Calculated properties

Within r2SCAN, O diffusing interstitially in vanadium disilicide (P6222) (highest saddle point for diffusion in the (001) plane, O coordinated by 1 Si and 2 V) (remark: rough, from a coarse k-mesh) is found to have a defect relaxation volume of 11.9 Å^3.

Within DD-r2SCAN, a pair made of P incorporated on the Si sublattice and vanadium incorporated on the Si sublattice in 4H-carborundum (most favourable atomic arrangement for each defect charge) (remark: the pair may not be bound; not checked against measurements) is found to have a relaxation volume at charge +2, Fermi level at the top of the valence band of -0.4 Å^3, a relaxation volume for q = +2, E_F at the CBM of 0.5 Å^3, a strain derivative of the defect formation energy, dE_f/dε, for biaxial tension in the (001) plane, q = +2, E_F at the VBM of -93 meV/%, a strain sensitivity of the defect formation energy under [100] uniaxial tensile stress, signed minimum over orientations (q = +2, Fermi level at VBM) of -53 meV/% and a strain coefficient of the formation energy (tension positive) for uniaxial loading along [100] with free lateral relaxation, most positive over orientations, charge +2, Fermi level at E_V of -25 meV/%.